Simulation summary

Q: What does DFT-PBEsol give for a neutral germanium antisite on the nickel site (GeNi) in CoNiZnGe (space group No. 216) (32-atom cell, from the pure elements)?
A: The E_form is 2.54 eV.